Calculated properties

r²SCAN run on Ir2NiW in Pmmm finished: mean W Bader volume = 12.5 Å³, mean Ni Bader volume = 10.1 Å³, mean Ir Bader volume = 16.2 Å³
r²SCAN run on ErFe4Al8 in I4/mmm finished: mean Er Bader volume = 15.4 Å³, mean Fe Bader volume = 20.4 Å³, mean Al Bader volume = 11.4 Å³
r²SCAN run on Ba2ZnTcO6 in Fm-3m finished: mean Ba Bader volume = 20.9 Å³, mean Zn Bader volume = 8.6 Å³, mean Tc Bader volume = 8.8 Å³, mean O Bader volume = 12.1 Å³
r²SCAN run on SnPd4Sb in Pnma finished: mean Pd Bader volume = 17.2 Å³, mean Sn Bader volume = 16.7 Å³, mean Sb Bader volume = 17.5 Å³